First-principles data

[HSE06 on r2SCAN geometries] amorphous phase of In-Ga-Zn-O with 3:2:1 cation stoichiometry, Zn atom (bonded to 4 O and 1 H; to 5 O without the defect; 1.88 Å from the defect) at an O vacancy with one H 3.5 Å away (charge -1; as H on metal; the missing O was bonded to 1 Ga and 3 Zn; the metals nearest to the vacant site are Zn at 1.5 Å, Ga at 1.7 Å, Zn at 2.0 Å, In at 3.3 Å and Ga at 3.5 Å) (remark: such values missed their lab check; a learned potential made the glass; metals trap two of the electrons, and in HSE06 such forms are almost never as stable as charge +1): ⁶⁷Zn NMR quadrupolar coupling parameter C_Q = -14.3 MHz
[r2SCAN] ordered Hf0.5Zr0.5O2 (Pc, #7), complex of interstitial hydrogen and interstitial hydrogen (H(i)–H(i)), polar orthorhombic phase, Hf and Zr in alternate (001) planes, charge -2, C1 symmetry, local vibrational mode: the 5th highest of 6, shared by the defect's H and H: ω_harm = 1045 cm-1